With r2SCAN-L, we obtain for La2PdAs2 (lanthanum palladium arsenide) [No. 194] a density of states N(E) averaged over approximately EF ± 0.2 eV of 0.175 states/eV per atom.

With HSE06 hybrid DFT, we obtain for SrIr2Si2 [I4/mmm] a density of states N(E) averaged over approximately EF ± 0.2 eV of 0.201 states/eV per atom.

Calculations on Ti3MoCo2Si3 [Amm2] with mBEEF yield a density of states N(E) averaged over approximately EF ± 0.2 eV of 0.542 states/eV per atom.

Calculations on GeIn2Te4 [No. 119] with LAK yield a density of states N(E) averaged over approximately EF ± 0.2 eV of 0.470 states/eV per atom.

With DFT-LDA, we obtain for CrRu3 intermetallic [No. 59] a density of states N(E) averaged over approximately EF ± 0.2 eV of 0.988 states/eV per atom.

With DFT (PBEsol), we obtain for V5Pd intermetallic [No. 12] (-2.25% biaxial strain in the (001) plane, other dimensions held) a density of states N(E) averaged over approximately EF ± 0.2 eV of 0.855 states/eV per atom, a ΔE vs. the undeformed cell of 20.48 meV/atom and an average in-plane stress (σxx + σyy)/2 (tensile > 0) of -11.67 GPa.

Calculations on CuPTe3 [Cmc21] with optB86b-vdW yield a density of states N(E) averaged over approximately EF ± 0.2 eV of 0.172 states/eV per atom.

With DFT-LDA, we obtain for V2Ni [I4/mmm] a density of states N(E) averaged over approximately EF ± 0.2 eV of 1.724 states/eV per atom and a mean Fermi velocity ⟨vF⟩ of 2.030 10⁵ m/s.

With DFT-LDA, we obtain for Sc2CoGaGe (scandium cobalt gallium germanide) [No. 12] (on the lattice of Sc2CoSiGe) a density of states N(E) averaged over approximately EF ± 0.2 eV of 0.699 states/eV per atom.

Calculations on SiTe [No. 74] with r2SCAN+D3(BJ) yield a density of states N(E) averaged over approximately EF ± 0.2 eV of 0.105 states/eV per atom.

With PBEsol+D3(BJ), we obtain for ZnHg2SSe2 [P3m1] (at 1.5 GPa) a density of states N(E) averaged over approximately EF ± 0.2 eV of 0.431 states/eV per atom.

With r2SCAN meta-GGA, we obtain for Ni3Li intermetallic [No. 139] a density of states N(E) averaged over approximately EF ± 0.2 eV of 0.674 states/eV per atom, a degree of spin polarisation around EF of -66.69 % and a largest atomic spin magnetic moment of 0.574 μ_B.